Computed values

GGA-PBE run on Zn4AlVO8 (space group No. 10) finished: electron effective mass = 0.88 mₑ